RPBE run on NH3 adsorbed on bare Ag(111), coverage 0.87 per nm², intact finished: shortest N_ads–Ag_surf bond distance = 2.55 Å